RbK2Pb2F7 in No. 12 / DFT (r2SCAN) / hole eff. mass (2° from a): 1.8 mₑ / hole eff. mass (b direction): 2.2 mₑ / m_h* (2° from c*): 5.1 mₑ
Nd2Zn17 in R-3m / DFT (r2SCAN) / reflectivity at 450 nm: 67 % / reflectivity at 550 nm: 59 % / reflectivity at 633 nm: 59 % / reflectivity at 650 nm: 59 %